DFT results

low-density amorphous structure of InGaZnO4 at 5.53 grams per cubic centimetre, Ga atom (bonded to 5 O at 1.91 to 2.19 Å), defect-free quenched configuration #2
functional: LAK on r2SCAN geometries
remark: such values missed their lab check; a learned potential made the glass
quadrupole coupling C_Q of ⁷¹Ga: 9.6 MHz

a-HfO2 slab with 6.7 surface OH per nm², bis(cyclopentadienyl)dimethylhafnium adsorbed on a full inhibitor layer of acetic acid (bound by AcOH + OH* → C2H3O2* + H2O; 6.7 per nm²), less one molecule per cell,, in-plane cell area 1.19 nm²
functional: r2SCAN+rVV10
remark: one patch of a glass that a learned potential made
shortest distance from the molecule's H to an inhibitor's O: 2.20 Å
height of the precursor's Hf above the undisturbed layer's top heavy atom: 2.3 Å
net Bader charge of the adsorbed molecule: 0.00 e

a-In–Ga–Zn–O with cation ratio In:Ga:Zn = 4:2:3, In atom (bonded to 5 O; to 6 O without the defect; 2.44 Å from the defect) at an O vacancy (charge +2; the missing O was bonded to 2 In and 1 Zn; nearest metals Zn at 2.0 Å, In at 2.4 Å, In at 2.6 Å, In at 3.1 Å and Zn at 3.1 Å)
functional: HSE06 on r2SCAN geometries
remark: such values missed their lab check, which had only other elements; a learned potential made the glass
quadrupole coupling C_Q of ¹¹⁵In: -127 MHz

Langmuir–Hinshelwood step cyclo[C(CHCH3)CHCHCHCH](a) + O(a) → cyclo[C(CHCH2)CHCHCHCH](a) + OH(a) over Ru(0001)
functional: harmonic transition-state theory on r2SCAN+rVV10//rev-vdW-DF2
remark: the same calculation in rev-vdW-DF2 missed its lab check on barriers
log10 of the forward rate constant in s⁻¹ (200 °C, per site at unit coverages): -2.6
log10 of the forward rate constant in s⁻¹ (300 °C, per site at unit coverages): 0.0
log10 of the forward rate constant in s⁻¹ (400 °C, per site at unit coverages): 1.9
log10 of the backward rate constant in s⁻¹ (300 °C, per site at unit coverages): 2.2

gas-phase dissociative ionization e⁻ + GaMe2(AsH3) → GaMe(AsH3)⁺ + CH3 + 2 e⁻
functional: ωB97M-V//ωB97X-D3(BJ)
remark: not checked against measurements
thermochemical threshold energy at 0 K: 8.54 eV

a-SiO2 with 4.1 surface OH sites per nm², band of the rock of CH3 bonded to N (mixed with the bend of OH bonded to Si; the 2nd highest in wavenumber of 4 such; one mode per cell) at the reacting site after the step O-H* + O-Hf(C5H5)(NMe2)2* → (O)2Hf(C5H5)(NMe2)* + HNMe2 (earlier: HfCp(NMe2)3 binds at O-H and loses NMe2 as HNMe2), 1.5 nm² per periodic cell
functional: r2SCAN+rVV10
remark: one small patch, and a learned potential made the glass; the product may have lower forms
share of the named motion in the band: 68 %

(0001) surface of wurtzite CoO bearing 5.7 bridging OH groups per square nanometre, representing cobalt native oxide, 3-hexyne adsorbed, in-plane cell area 1.40 nm²
functional: r2SCAN+rVV10
change in the cell's dipole moment on adsorption (positive if its positive end points outward): 0.14 e Å
zero-point correction to the adsorption energy: 0.01 eV
harmonic entropy of adsorption (250 °C, 1 bar): -164 J/(mol K)

amorphous HfF4, reaction Hf* + 4 F* + 2 CH3OH(g) → Hf vacancy + HfF2(OCH3)2(g) + 2 HF(g) at a top Hf atom (originally bonded to 6 F), 1.39 nm² cell
functional: RPBE//r2SCAN+rVV10
remark: r2SCAN+rVV10 missed its lab check on which materials etch; one site of one small amorphous model
overall reaction energy per atom removed: 1.62 eV

diamond-cubic Ge, carbon in an interstitial position (C_i), at the measured lattice, charge 0, atom: C with 3 Ge at 1.85 to 1.92 Å, part of the defect
functional: HSE06 ΔSCF on r2SCAN geometries
remark: such values missed their lab check; the ground state's spin is unsure; one k-point can split like atoms by about 0.3 eV
core-level C 1s binding-energy shift (relative to C on Ge's site at charge 0): -2.21 eV

4H polytype of SiC (P6₃mc) with indium substituted for 2.78% of its carbon atoms (1.3×10²¹ dopants per cm³), periodic array of neutral dopants, site beside 4 Si (hexagonal), at the undoped r2SCAN lattice, site symmetry 3m
functional: DFT (r2SCAN)
remark: not checked against measurements; another form is close in energy, and other methods may prefer it
mean linear lattice strain if the cell were freed: 1.024 %
lattice strain along c if the cell were freed: 1.281 %
lattice strain perpendicular to c if the cell were freed: 0.895 %
linear lattice strain per dopant density: 7.62 Å³
theoretical change in the band gap from the dopants' lattice strain alone: -0.018 eV

Mo_3 on clean tetragonal W2N(001) (β-Mo2N structure), minimum-energy surface-parallel geometry
functional: DFT (PBEsol)
remark: the surface is metastable, as it has a lower form
shortest Mo-Mo distance within the cluster: 2.50 Å
shortest distance to a surface N atom: 1.98 Å
net Bader charge on the cluster: 0.16 e
net Hirshfeld spin moment on the cluster: 0.7 μB
adhesion energy against the free cluster frozen in this shape (positive if bound): 12.06 eV

bare Mo(110) versus α-cristobalite SiO2(101) with 4.9 NH2 per nm², initial uptake of MoCl5 after the inhibitor (dimethylamino)trimethylsilane (100 Pa; a full layer wherever it stays), p_precursor = 10 Pa
functional: transition-state theory on r2SCAN+rVV10 (no better than guessing on published processes)
remark: this method missed its lab check on sticking probabilities; first steps on ideal surfaces, not a film's selectivity; the slab has a lower form; this approach missed its lab check on selectivity; uptake on Mo(110) may be too high
log10 of the uptake rate on Mo(110) over that on aminated cristobalite (250 °C): 0.0
log10 of the uptake rate on Mo(110) over that on aminated cristobalite (400 °C): 0.0
log10 of the uptake rate on Mo(110) over that on aminated cristobalite (550 °C): 0.1